Q: What does BEEF-vdW give for Nb substituting for Ta in Ta2Co (I4/mcm) (1 in 16)?
A: The ΔE_sub is 0.10 eV.

Task: estimate the r2SCAN result for substitutional Al on the Sn site (site 3 of 3) in Sn3BaS4 (No. 6) (1 in 12).
Answer: ΔE_sub 0.00 eV

Task: estimate the r2SCAN result for substitutional Si on the C site in Zr2HfCN2 (No. 139) (1 in 5).
Answer: ΔE_sub 3.89 eV

Q: What does r2SCAN-L give for substitutional S on the Se site in InPd5Se (No. 123) (1 in 4) (remark: doubtful: it includes the strain energy of another functional's geometry)?
A: The ΔE_sub is -0.06 eV.

Task: estimate the PBEsol result for substitutional As on the O site in Ca3SiO (No. 74) (1 in 6).
Answer: ΔE_sub 6.64 eV

Q: What does HSE06 give for Zr substituting for Pb in PbO2 (Pnma) (1 in 8) (remark: doubtful: it includes the strain energy of another functional's geometry)?
A: The ΔE_sub is -8.45 eV.

Task: estimate the r2SCAN result for substitutional Ga on the Ge site in Cs2GeF2Cl4 (No. 139) (1 in 4).
Answer: ΔE_sub 0.94 eV

Task: estimate the r2SCAN result for substitutional Mn on the Cu site in lautite (CuAsS) (1 in 8).
Answer: ΔE_sub -0.21 eV

Task: estimate the PBEsol result for substitutional As on the P site in UPTe (No. 139) (1 in 10).
Answer: ΔE_sub 0.35 eV

Task: estimate the r2SCAN result for substitutional Zn on the In site in InAg2Mg2 (No. 127) (1 in 6) (remark: doubtful).
Answer: ΔE_sub 0.50 eV

Task: estimate the r2SCAN result for substitutional vanadium on the Ti site (next to 8 Al and 4 Ti) in Al2InTi3 (No. 123) (1 in 12).
Answer: ΔE_sub 0.50 eV

Task: estimate the PBEsol result for Al substituting for Ni in Zr2Ni2Ag (P4/mbm) (1 in 12).
Answer: ΔE_sub 0.47 eV

Task: estimate the MS1 result for substitutional Mo on the Au site in A15 AuV3 (1 in 8) (remark: doubtful: it includes the strain energy of another functional's geometry).
Answer: ΔE_sub 0.15 eV

Task: estimate the MACE-MPA-0+D3(BJ) (machine-learned potential) result for Sn substituting for As (site 1 of 5) in In7AlAs5Sb3 (Pm) (1 in 10).
Answer: ΔE_sub 0.73 eV

Task: estimate the r2SCAN+SOC result for Mo substituting for Zr in Hf3ZrN2 (P-3m1) (1 in 6) (remark: doubtful: it includes the strain energy of another functional's geometry).
Answer: ΔE_sub 1.47 eV

Q: What does PBEsol give for substitutional Pb on the In site in MnInScSe3 (No. 63) (1 in 6) (remark: not the ground state)?
A: The ΔE_sub is 0.07 eV.

Q: What does optB88-vdW give for substitutional Fe on the Mn site in MnSr2S2F2 (No. 115) (1 in 4) (remark: doubtful: it includes the strain energy of another functional's geometry)?
A: The ΔE_sub is 0.91 eV.

Task: estimate the r2SCAN+D3(BJ) result for substitutional I on the Te site in InHg2AgTe4 (No. 121) (1 in 16) (remark: doubtful: it includes the strain energy of another functional's geometry).
Answer: ΔE_sub 0.02 eV

Q: What does r2SCAN give for substitutional Si on the Sn site (site 1 of 2) in Sn2In3AuNi6 (No. 25) (1 in 4)?
A: The ΔE_sub is 0.07 eV.

Task: estimate the BEEF-vdW result for Pt substituting for Ge in orthorhombic Cu2GeSe3 (Imm2) (1 in 5) (remark: doubtful: it includes the strain energy of another functional's geometry).
Answer: ΔE_sub 0.79 eV

Task: estimate the PBEsol result for substitutional Zn on the Fe site in Ga3Fe2Mn (No. 65) (1 in 12).
Answer: ΔE_sub 0.42 eV

Task: estimate the r2SCAN result for Au substituting for Pd in CaPdPtGe2 (I-4m2) (1 in 5).
Answer: ΔE_sub 0.88 eV

Task: estimate the PBEsol result for substitutional In on the Mg site in AlPt2Mg (No. 139) (1 in 8).
Answer: ΔE_sub 1.45 eV

Q: What does HSE06 give for S substituting for O (2-fold site) in WInO4 (P21/c) (1 in 16) (remark: doubtful: it includes the strain energy of another functional's geometry)?
A: The ΔE_sub is 3.55 eV.

Task: estimate the r2SCAN+rVV10 result for substitutional In on the Ag site (site 2 of 2) in Ag3PSe4 (No. 31) (1 in 12) (remark: doubtful: it includes the strain energy of another functional's geometry).
Answer: ΔE_sub 0.19 eV

Task: estimate the PBEsol result for substitutional Sn on the Sb site (site 4 of 7) in AlGa5InSb7 (No. 8) (1 in 21) (remark: doubtful).
Answer: ΔE_sub 0.45 eV

Q: What does PBEsol give for substitutional Cu on the Zn site in Zn2CoLa6 (No. 189) (1 in 6)?
A: The ΔE_sub is 0.38 eV.

Q: What does r2SCAN+D3(BJ)-ATM give for substitutional Rb on the K site (3-fold site) in NbK7As4 (No. 31) (1 in 14) (remark: doubtful: it includes the strain energy of another functional's geometry)?
A: The ΔE_sub is 0.04 eV.

Q: What does HSE06 give for Sb substituting for Sn in Au3SnP7 (P21/m) (1 in 4)?
A: The ΔE_sub is 1.12 eV.

Q: What does r2SCAN give for Zn substituting for Ag (site 2 of 2) in Ag2SbAlTe4 (I-4) (1 in 10)?
A: The ΔE_sub is 0.09 eV.

Q: What does r2SCAN+SOC give for substitutional Be on the In site in InPd3 (No. 221) (1 in 8)?
A: The ΔE_sub is 1.67 eV.

Task: estimate the HSE06 result for substitutional Hf on the vanadium site in AlB2-type VB2 (No. 191) (1 in 8).
Answer: ΔE_sub 0.22 eV